non-crystalline InGaZnO4 formed by cooling at 270 kelvin per picosecond, In atom (neighbours O at 2.02, 2.12, 2.12, 2.20 and 2.43 Å; nearest metal In at 3.02 Å; 5.57 Å from the defect) at an O vacancy holding one H (charge 0; as H on metal; the missing O was bonded to 1 In, 1 Ga and 1 Zn; nearest metals Zn at 1.4 Å, Ga at 2.0 Å, In at 3.0 Å, In at 3.2 Å and Ga at 3.3 Å) / HSE06 on r2SCAN geometries (remark: not checked against measurements; a learned potential made the glass; it may ionize in a larger cell; this method's Ga and In couplings were 30 to 70% too small in two measured radicals; the isotropic part lacks core polarization; this form is never the stable one in HSE06) / ¹¹⁵In Fermi contact hyperfine coupling 59.0 MHz / principal ¹¹⁵In hyperfine coupling constant of least magnitude 57.9 MHz / principal ¹¹⁵In hyperfine coupling constant of intermediate magnitude 58.1 MHz / A_max(¹¹⁵In) (hyperfine principal value of largest magnitude) 61.0 MHz